HSE06 predicts that W_Ga with added H near the a-Al2O3/a-InGaZnO4 interface (2.4 Å into the a-InGaZnO4 from interface 1) (remark: one site in one model; not checked against measurements) has an energy gain on capture of a free H atom (positive if bound), Fermi level at the a-InGaZnO4 valence band maximum of 5.50 eV, a hydrogen binding energy (positive when bound, relative to the free atom) for a midgap Fermi level in amorphous InGaZnO4 of 4.19 eV and a dissociation energy for release of a free H atom, EF = E_CBM of a-InGaZnO4 of 2.88 eV.